r2SCAN gives Ag5As in Cmmm a volume of 18 Å³ per atom.
r2SCAN+U gives KSrFeF6 in P312 a volume of 16 Å³ per atom.
r2SCAN gives SmGdO2Cl2 in P4mm a volume of 18 Å³ per atom.
r2SCAN gives Sr3HgPtO6 in R-3c a volume of 14 Å³ per atom.
r2SCAN predicts that SrPt4Si12 in Im-3 has a volume of 17 Å³ per atom.
r2SCAN+rVV10 predicts that SrPu4S8 in C2/m has a volume of 30 Å³ per atom.
r2SCAN gives Na2HgGaF8 in Cmmm a volume of 14 Å³ per atom.
r2SCAN gives SrPuGeO5 in C2/c a volume of 15 Å³ per atom.
r2SCAN predicts that FePd14Pt in Amm2 has a volume of 15 Å³ per atom.
r2SCAN gives Mg3CrRh4 in P4/mmm a volume of 14 Å³ per atom.
r2SCAN predicts that LaCo4Ge6 in I-42m has a volume of 16 Å³ per atom.
r2SCAN predicts that Hf6MnRh5 in Immm has a volume of 17 Å³ per atom.
r2SCAN predicts that La2Rh2Ga in Cmce has a volume of 22 Å³ per atom.
r2SCAN predicts that Y6Zn2Bi in Immm has a volume of 28 Å³ per atom.
r2SCAN gives YMgAu4Zn2 in R-3m a volume of 18 Å³ per atom.
r2SCAN predicts that Sr4AuIn in Pnma has a volume of 38 Å³ per atom.
r2SCAN+rVV10 predicts that CsBiMgI6 in P312 has a volume of 48 Å³ per atom.
r2SCAN gives CaAgZn2F8 in I-4m2 a volume of 14 Å³ per atom.
r2SCAN predicts that AuScO3 in Cmmm has a volume of 13 Å³ per atom.
r2SCAN+rVV10 gives LaPdSb in F-43m a volume of 26 Å³ per atom.
r2SCAN predicts that Cd2Zn2SF6 in Fd-3m has a volume of 14 Å³ per atom.
r2SCAN predicts that Ti2NbPd in P4/mmm has a volume of 16 Å³ per atom.
r2SCAN predicts that MgHfCu4 in F-43m has a volume of 14 Å³ per atom.
r2SCAN+U gives NaCaUBr6 in P-31c a volume of 34 Å³ per atom.